Calculated properties

Calculations on hexagonal ordered CaCuSi0.5Ge0.5 in P-6m2, hexagonal with r2SCAN (remark: doubtful: it relaxed to a cell whose proportions differ from the given one's by over 8%) yield a D(E) averaged from about 0.2 eV below to about 0.2 eV above E_F of 0.718 states/eV per atom.

With vdW-DF3-opt2, we obtain for tetragonal LaMo2Si2C in P4/mmm, tetragonal (uniaxial strain ε = +1.6% along [110]) a D(E) averaged from about 0.2 eV below to about 0.2 eV above E_F of 0.480 states/eV per atom, an energy relative to the unstrained structure of 3.065 meV per atom and a uniaxial stress (+ tensile, − compressive) of 3.789 GPa.

With HSE06, we obtain for V2WIn in P4/mmm (remark: doubtful: a missing or small moment may come from starting with too little spin, or none) a D(E) averaged from about 0.2 eV below to about 0.2 eV above E_F of 0.648 states/eV per atom and a mean Fermi velocity ⟨v_F⟩ of 2.704 10⁵ m/s.

Calculations on RuSi in Cmcm with r2SCAN yield a D(E) averaged from about 0.2 eV below to about 0.2 eV above E_F of 0.693 states/eV per atom, a mean Fermi velocity ⟨v_F⟩ of 4.559 10⁵ m/s, a Drude ħω_p (rms average over x, y and z) of 6.008 eV and a ⟨ρλ⟩ (orientational average) of 8.390 10⁻¹⁶ Ω m².

Calculations on Pt5GaP in P4/mmm (on the lattice of Pt5SnP) with SCAN yield a D(E) averaged from about 0.2 eV below to about 0.2 eV above E_F of 0.201 states/eV per atom.

With PBEsol, we obtain for TiHfSSe3 in P3m1 (at 0.5 GPa) a D(E) averaged from about 0.2 eV below to about 0.2 eV above E_F of 0.171 states/eV per atom.

Calculations on tetragonal CuNi2Co3 in P4/mmm, tetragonal (lattice parameters set to PtNi2Co3 values) with HSE06 (remark: doubtful: the cell isn't fully relaxed) yield a D(E) averaged from about 0.2 eV below to about 0.2 eV above E_F of 0.430 states/eV per atom, a spin polarization ratio near the Fermi energy of -48.77 % and a highest spin magnetic moment among all atomic sites of 2.268 Bohr magnetons.

With TPSS, we obtain for tetragonal Pt5Mg in P4/mmm, tetragonal (lattice parameters set to Pt5Ag values) a D(E) averaged from about 0.2 eV below to about 0.2 eV above E_F of 1.217 states/eV per atom.

With optB88-vdW, we obtain for tetragonal V2In in I4/mmm, tetragonal (uniaxially strained by +3% along [001], zero transverse strain) a D(E) averaged from about 0.2 eV below to about 0.2 eV above E_F of 0.745 states/eV per atom, a mean Fermi velocity ⟨v_F⟩ of 3.427 10⁵ m/s, an energy relative to the unstrained structure of 7.851 meV per atom and a uniaxial stress (+ tensile, − compressive) of 5.171 GPa.

Calculations on tetragonal SnS3 in P4/mmm, tetragonal with r2SCAN (remark: doubtful) yield a D(E) averaged from about 0.2 eV below to about 0.2 eV above E_F of 0.592 states/eV per atom and a mean Fermi velocity ⟨v_F⟩ of 7.977 10⁵ m/s.

With PBEsol+SOC, we obtain for ZrMo4 in R-3m a D(E) averaged from about 0.2 eV below to about 0.2 eV above E_F of 0.570 states/eV per atom.

With PBEsol+SOC, we obtain for lonsdaleite-type elemental tin (biaxially strained by -1.5% in the (0001) plane, cell otherwise fixed) a D(E) averaged from about 0.2 eV below to about 0.2 eV above E_F of 0.075 states/eV per atom.

Calculations on hexagonal Ti6AgSn2 in P-62m, hexagonal with r2SCAN+SOC yield a D(E) averaged from about 0.2 eV below to about 0.2 eV above E_F of 0.954 states/eV per atom.

With HSE06, we obtain for hexagonal Sc2AsTe in P6_3/mmc, hexagonal a D(E) averaged from about 0.2 eV below to about 0.2 eV above E_F of 0.434 states/eV per atom.

Calculations on anti-ThCr2Si2-type La2BiO2 (+1.6% (001) biaxial strain) with PBEsol yield a D(E) averaged from about 0.2 eV below to about 0.2 eV above E_F of 0.165 states/eV per atom, an energy relative to the unstrained structure of 4.883 meV per atom and a mean in-plane stress (negative in compression) of 2.076 GPa.

With optB86b-vdW, we obtain for tetragonal YZrNb2Ge2 in P4mm, tetragonal a D(E) averaged from about 0.2 eV below to about 0.2 eV above E_F of 0.749 states/eV per atom.

Calculations on cubic RhSn2 in Fm-3m, cubic (+1% (001) biaxial strain) with r2SCAN yield a D(E) averaged from about 0.2 eV below to about 0.2 eV above E_F of 0.365 states/eV per atom, a mean Fermi velocity ⟨v_F⟩ of 8.810 10⁵ m/s, an energy relative to the unstrained structure of 1.946 meV per atom and a mean in-plane stress (negative in compression) of 1.488 GPa.

Calculations on OsTlOCl4 in C2/m (+2% biaxial strain in the (100) plane) with rVV10 yield a D(E) averaged from about 0.2 eV below to about 0.2 eV above E_F of 0.608 states/eV per atom, an energy relative to the unstrained structure of 8.376 meV per atom and a mean in-plane stress (negative in compression) of 2.843 GPa.

Calculations on orthorhombic PtNi2 in Cmcm, orthorhombic with r2SCAN yield a D(E) averaged from about 0.2 eV below to about 0.2 eV above E_F of 1.112 states/eV per atom, a spin polarization ratio near the Fermi energy of -76.59 % and a highest spin magnetic moment among all atomic sites of 0.885 Bohr magnetons.

Calculations on tetragonal Ag5AuIn2 in I4/mmm, tetragonal with HSE06 yield a D(E) averaged from about 0.2 eV below to about 0.2 eV above E_F of 0.256 states/eV per atom.

With rMS-RPBEl, we obtain for tetragonal Zr4TiGa in P4/mmm, tetragonal a D(E) averaged from about 0.2 eV below to about 0.2 eV above E_F of 1.117 states/eV per atom.

With optB88-vdW, we obtain for tetragonal MgTi2Cr in P4/mmm, tetragonal a D(E) averaged from about 0.2 eV below to about 0.2 eV above E_F of 1.065 states/eV per atom and a mean Fermi velocity ⟨v_F⟩ of 1.938 10⁵ m/s.

Calculations on orthorhombic InGa2Si in Pmmm, orthorhombic (lattice parameters set to InGa2Al values) with HSE12 (remark: doubtful: the k-mesh, or the interpolation on it, may be too coarse) yield a D(E) averaged from about 0.2 eV below to about 0.2 eV above E_F of 0.392 states/eV per atom and a mean Fermi velocity ⟨v_F⟩ of 9.836 10⁵ m/s.

With PBEsol, we obtain for tetragonal ZrIn2Si in I4/mmm, tetragonal a D(E) averaged from about 0.2 eV below to about 0.2 eV above E_F of 0.526 states/eV per atom, a mean Fermi velocity ⟨v_F⟩ of 5.317 10⁵ m/s, a G_H of 45.88 GPa, a Hill Young's modulus E_H of 119.2 GPa, a C11 of 164.6 GPa and a C12 of 106.7 GPa.